## atomic F adsorbed on Si(111), with one F on each top Si atom, coverage 0.87 per nm²
rev-vdW-DF2//r2SCAN+rVV10 results
remark: not checked against measurements; an idealized termination; a bond of the surface opens
adsorption energy E_ads (negative = exothermic): -3.64 eV
ΔE_ads relative to ½ F2(g): -2.46 eV

## Ta(NMe2)5 adsorbed on bare β-Ga2O3(010), coverage 0.73 per nm², intact
rev-vdW-DF2//r2SCAN+rVV10 results
remark: not checked against measurements; partly dissociated, with a bond stretched by over 18%; the surface is metastable, as it has a lower form; at best metastable, as a reacted form is lower in r2SCAN+rVV10
adsorption energy E_ads (negative = exothermic): -2.75 eV

## 1,2,4-triazole adsorbed on dried amorphous SiO2, with strained, exposed Si and 1.4 free OH per nm², coverage 0.69 per nm², intact
HSE06-D3//r2SCAN+rVV10 results
remark: the same calculation in r2SCAN+rVV10 missed its lab check; one small patch, and a learned potential made the glass; the surface is metastable, as it has a lower form
adsorption energy E_ads (negative = exothermic): -1.75 eV

## atomic N adsorbed on fluorinated monoclinic HfO2(-111), with 18.3 F per nm², coverage 0.76 per nm²
HSE06-D3//r2SCAN+rVV10 results
remark: not checked against measurements; the surface is metastable, as it has a lower form; a bond of the surface opens
adsorption energy E_ads (negative = exothermic): -0.73 eV
ΔE_ads relative to ½ N2(g): 4.18 eV

## CH3OH adsorbed on the Rh(111) surface with 1.9 preadsorbed acetylacetonate ligands per nm², 1.57 nm² cell, acac: acetylacetonate
r2SCAN+rVV10//rev-vdW-DF2 results
remark: the same calculation in rev-vdW-DF2 missed its lab check on clean surfaces; the slab's lower magnetic state isn't used
E_ads (negative if bound): -1.14 eV

## TaI5/Al3Ta(110) (Al-terminated)
optB88-vdW//rev-vdW-DF2 results
remark: the same calculation in rev-vdW-DF2 missed its lab check; some starts fell apart, so it may be short-lived
E_ads (negative if bound): -2.66 eV
formation energy relative to Ta(s), HI(g) and H2(g): -6.37 eV

## AsMe3 adsorbed on hydroxylated α-Al2O3(0001), with 15.3 bridging OH per nm², coverage 0.73 per nm², intact
RPBE-D3//r2SCAN+rVV10 results
remark: not checked against measurements
adsorption energy E_ads (negative = exothermic): -0.54 eV

## AlH3(N(CH3)3) adsorbed on Mo(110) precovered with 5.3 Br per nm², 1.12 nm² cell
RPBE//rev-vdW-DF2 results
remark: the same calculation in rev-vdW-DF2 missed its lab check on clean surfaces; the layer rearranges into a higher form than its reference, and a lower one may exist; it may split as it lands
E_ads (negative if bound): -1.53 eV

## O2 adsorbed on the Ir(111) surface with 3.1 preadsorbed acetylacetonate ligands per nm², 1.61 nm² cell, acac: acetylacetonate
rev-vdW-DF2 results
remark: this method missed its lab check on clean surfaces; the layer rearranges into a lower form than its reference; an adsorbed state may be short-lived; the layer has a lower arrangement that the search missed; the search may have missed a lower arrangement of the layer
E_ads (negative if bound): -1.47 eV

## CHD* on Cu(111), chd: 1,3-cyclohexadiene
RPBE//rev-vdW-DF2 results
remark: the same calculation in rev-vdW-DF2 missed its lab check
E_ads (negative if bound): 0.54 eV
ΔE_form (ref. CH4(g) and H2(g)): 7.80 eV

## hydroxylated monoclinic ZrO2(001) (7.5 bridging OH per nm²) with adsorbed AlCl3, coverage 0.93 per nm², intact
RPBE-D3//r2SCAN+rVV10 results
remark: not checked against measurements; counts from the monomer, though the vapour can be largely dimers
adsorption energy E_ads (negative = exothermic): -2.10 eV

## HfCl4 on 2×1-reconstructed Si0.5Ge0.5(100) with both atoms of each dimer capped by one Cl, coverage 0.82 per nm², intact
HSE06-D3//r2SCAN+rVV10 results
remark: not checked against measurements; one random arrangement of the alloy
adsorption energy E_ads (negative = exothermic): -0.46 eV